Simulation summary

Compound & Space group & Case & Functional & Remark & Result \\
\hline
MgSiSb$_{2}$ & R3m & - & DFT (PBEsol) & - & energy of formation 0.11 eV per atom \\
CoFeIrSi & F$\bar{4}$3m & - & MACE-MPA-0 (machine-learned potential) & - & energy of formation -0.31 eV per atom \\
GeAs2CTe5 & P3m1 & - & r²SCAN+rVV10 & doubtful & density of states within about 0.2 eV of the Fermi level 0.149 states/eV per atom \\
SnGeO4 & P21/c & +2% biaxial strain in the (001) plane & MACE-MPA-0 (machine-learned potential) & - & volume 11.4 Å³ per atom \\
MgNaCsSe$_{2}$ & P$\bar{4}$m2 & - & DFT (PBEsol) & - & hole mass (harmonic mean over directions) 1.236 m_e \\
rock-salt CaS & Fm-3m & +1% uniaxial strain along [001] & revPBE & - & energy relative to the unstrained cell 0.719 meV/atom; uniaxial stress, positive in tension 0.966 GPa \\
anti-Ruddlesden-Popper Sr$_{4}$Sb$_{2}$O & I4/mmm & - & mBJ & - & computed band gap 1.52 eV \\
NbTaHfC$_{3}$ & P3m1 & - & MACE-MPA-0 (machine-learned potential) & - & bulk modulus 331 GPa \\